Computed values

| compound | space group | case | lab value | method | result |
|---|---|---|---|---|---|
| 2H-CuInO2 | P63/mmc | neutral Cu interstitial, 32-atom cell | - | DFT-LDA | computed gap between the highest occupied and lowest unoccupied levels 0.000 eV |
| zinc indium selenide | I4̄ | - | band gap 1.82 eV (defect chalcopyrite, photoelectric) | HSE06@PBE | computed band gap 1.7 eV |